Computed values

1. silicon in Fd-3m, Au on Si's site at the 90° Shockley partial, Burgers vector 1/6⟨112⟩, line along ⟨110⟩, glide plane (111), core structure: glide set, with the double-period reconstruction, one defect per 15.4 Å of line: HSE06 on r2SCAN geometries (remark: the same calculation in r2SCAN missed its lab check) binding energy to the dislocation in charge state +1 (positive = attractive) 1.10 eV, binding energy to the dislocation in charge state 0 (positive = attractive) 1.17 eV, binding energy to the dislocation in charge state -1 (positive = attractive) 1.55 eV